- Bi$_2$Sb$_2$STe$_5$ in P$\bar{1}$, neutral missing Te atom (next to 4 Bi and 2 Sb), 30-atom supercell, elemental reference states: DFT-LDA (remark: doubtful: it includes the strain energy of another functional's geometry) E$_f$ 1.58 eV
- indium gallium telluride InGaTe$_2$ in Pm, neutral Te on the In site (site 1 of 3), 24-atom supercell, elemental reference states: PET-OMat-S (machine-learned potential) E$_f$ 0.65 eV
- HfSiO$_4$ in F$\bar{4}$3m, neutral Si on the Hf site, 24-atom supercell, elemental reference states: MACE-MPA-0 (machine-learned potential) E$_f$ 2.77 eV
- Mo$_2$SSe$_3$ in P3m1, neutral Li interstitial, 24-atom supercell, elemental reference states: PBE+D3(BJ) E$_f$ -0.72 eV
- tungsten molybdenum silicide WMoSi$_4$ in P2$_1$/m, neutral missing W atom, 24-atom supercell, elemental reference states: DFT (r2SCAN) E$_f$ 3.49 eV
- tetragonal LaC$_2$, neutral C self-interstitial, C-rich case, periodic cell with 24 atoms: DFT (PBEsol) E$_f$ 1.20 eV
- MoAlB MAB phase in Cmcm, neutral Al vacancy, 30-atom cell, from the pure elements: DFT (r2SCAN) E$_f$ 1.52 eV
- WMoS$_2$Se$_2$ in P3m1, neutral missing Se atom (next to 3 W), 24-atom supercell, elemental reference states: DFT-LDA (remark: doubtful: it includes the strain energy of another functional's geometry) E$_f$ 3.09 eV
- GeC, neutral missing Ge atom in a sheet, C-rich case, periodic cell with 32 atoms: PET-OMat-S (machine-learned potential) E$_f$ 9.35 eV
- magnesium zinc oxide Mg$_4$ZnO$_5$ in R$\bar{3}$m, neutral missing Mg atom (site 1 of 2), 40-atom supercell, elemental reference states: SevenNet-0+D3(BJ) (machine-learned potential) E$_f$ 7.83 eV
- Al$_4$Te$_2$SeS in P3m1, neutral missing Al atom (site 1 of 4), 32-atom supercell, elemental reference states: PBE+D3 (remark: doubtful: it includes the strain energy of another functional's geometry) E$_f$ 1.41 eV
- cuprite Cu$_2$O, neutral O self-interstitial, O-rich case, periodic cell with 24 atoms: DFT (PBEsol) (remark: doubtful: it includes the strain energy of another functional's geometry) E$_f$ -0.08 eV